Computed values

With r²SCAN+rVV10, we obtain for ordered Mg₀.₂Hg₀.₈O (No. 82) a formation energy of -0.77 eV per atom.
Calculations on VTaHf₂C₄ (No. 65) with hybrid DFT (HSE06) (remark: doubtful: it includes the strain energy of another functional's geometry) yield a formation energy of -0.75 eV per atom.